Calculated properties

Task: estimate the r2SCAN+rVV10 on rev-vdW-DF2 geometries result for an ordered monolayer of the alkyne C8H6 (R-C≡CH → RCC* + ½ H2, R = phenyl) on bare Ir(111) (5.24 molecules per nm², 2 per cell) (remark: not checked against measurements).
Answer: work function of the bare surface 5.63 eV

Task: estimate the r2SCAN+rVV10 on rev-vdW-DF2 geometries result for an ordered monolayer of the thiol C11H24OS (R-SH → RS* + ½ H2, R = 11-hydroxyundecyl) on bare (111)-oriented aluminum surface (areal density 4.84 nm⁻², 1-molecule supercell) (remark: not checked against measurements).
Answer: work function of the bare surface 4.21 eV

Q: What does r2SCAN+rVV10 on rev-vdW-DF2 geometries give for an ordered monolayer of the carboxylic acid C7H6O2 (R-COOH → RCOO* + ½ H2, R = phenyl) on bare Ti(0001) (3.85 molecules per nm², 2 per cell) (remark: not checked against measurements; r2SCAN+rVV10's magnetism here may be an artefact)?
A: The work function of the bare surface is 4.62 eV.

Q: What does optB88-vdW on rev-vdW-DF2 geometries give for an ordered monolayer of the alkyne C20H38 (R-C≡CH → RCC* + ½ H2, R = octadecyl) on bare Ag(111) (3.97 molecules per nm², 2 per cell) (remark: not checked against measurements; noisy by about 0.05 eV)?
A: The work function of the bare surface is 4.80 eV.

Q: What does optB88-vdW on rev-vdW-DF2 geometries give for an ordered monolayer of the phosphonic acid C10H6F17O3P (R-PO(OH)2 → RPO3* + H2, R = 1H,1H,2H,2H-perfluorodecyl) on bare (111)-oriented platinum surface (areal density 3.75 nm⁻², 1-molecule supercell) (remark: not checked against measurements; noisy by about 0.05 eV)?
A: The work function of the bare surface is 6.00 eV.